DFT results

At the DFT-LDA level, the (1 1 0) LaOH surface [F-43m] (slab thickness = 9.9 Å) shows an electron affinity of 1.63 eV.
According to HISS, the (1 0 0) Hg4CdSSe4 surface [I-4m2] (slab thickness = 8.6 Å) has an electron affinity of 4.50 eV.